Crystal	Symmetry	Functional	Mean Bader effective charge QB of Pt [e]	Mean Bader effective charge QB of C [e]	Mean Bader effective charge QB of O [e]	Mean Bader effective charge QB of N [e]	Mean Bader effective charge QB of H [e]	Mean Bader effective charge QB of Cl [e]
C13H17Cl2N5O2Pt	P-1	r²SCAN+rVV10	0.83	0.29	-1.19	-0.87	0.20	-0.66